Calculated properties

According to r²SCAN+rVV10, the (21-30) surface of NiAg2Sn3 (P63/mmc) (no spin) has a surface energy per unit area of 0.99 J/m².
According to r²SCAN, BaCu2O4 (Cmmm) has a K_0 of 69 GPa.
According to r²SCAN, CaTiAl4 (P4/nmm) has a G of 36 GPa and a Young's modulus (Y) of 90 GPa.
At the r²SCAN level, a (10-10) slab of Pd2CaB (#180) shows a surface energy per unit area of 1.36 J/m².
At the HSE06 level, MgSb2S4 (Pnma) shows a calculated bandgap energy of 1.97 eV.
According to r²SCANh, HgRb2H4 (#62) has an E_f of -0.20 eV per atom.
At the r²SCAN level, SnMg15Te16 (#217) shows a G of 10 GPa and a Young's modulus (Y) of 28 GPa.
According to r²SCAN, a (40-41) slab of Hf5Mg3O13 (#148) has a non-dissociative CH4 adsorption energy with the r2SCAN functional of -0.36 eV.
At the r²SCAN+rVV10 level, a (100) slab of MoNb6TiO20 (#6) (remark: from the mean of two faces 0.6 eV apart) shows a semilocal ionisation potential IP = E_vac − E_V of 7.26 eV and a semilocal EA of 5.29 eV.
According to r²SCAN, Hf2GeSi3 (C2) has a K_0 of 137 GPa.
At the HSE06 level, Sn3Mg5P6Te2 (#217) shows a calculated direct gap E_g^dir of 1.81 eV and a calculated band-gap energy (incl. SOC) of 1.68 eV.
At the the study of doping limits (r²SCAN+rVV10, against HSE06's band edges) level, SnMgSb2 (#122) shows an n-type doping limit below the conduction band minimum of 0.02 eV and an E_F − E_V at the p-type doping limit of 0.14 eV.
According to r²SCAN, ZrHf4N4 (#87) has an elongation of the equilibrium morphology of 1, a flatness of the minimum-surface-energy crystal shape of 1.01, a proportion of the equilibrium particle surface occupied by the dominant facet type of 66 %, an area-averaged γ of the equilibrium crystal shape (ECS) of 1.71 J/m², a 5 nm particle formation energy of -1.520 eV per atom and a sphericity Ψ of the equilibrium particle shape of 0.82.
According to r²SCAN+rVV10, the (100) surface of Pa2GeSe (I41/amd) has a surface energy per unit area of 1.26 J/m².
According to r²SCAN, a (110) slab of Co2FeMn (#123) has a surface energy per unit area of 2.58 J/m².
At the the study of a defect (r²SCAN+rVV10, against HSE06's band edges, with one trapped carrier's self-interaction removed) level, lithium incorporated on the zinc sublattice in Zn3Cu2Br8 (#81) shows a dopant formation energy at mid-gap of -0.89 eV.